RPBE run on Cu located at the Σ5 (001) twist grain boundary of fcc Al, one impurity atom per 0.80 nm² (remark: the same calculation in r2SCAN missed its lab check) finished: ΔE_seg for the most stable segregation site, bulk Al substitutional reference (negative = attractive) = -0.22 eV